DFT results

r2SCAN predicts that Sb_S (next to 3 Nb) in Nb1 Pt1 S4 (P-3m1) (substituted fraction x = 1/16) has a density of states within about 0.4 eV of the Fermi level of 0.311 states/eV per atom.

LDA gives the Cu1 La1 Pd1 Sn2 (100) surface (P21/m) (9.1 Å thick) a theoretical band gap of 0.00 eV.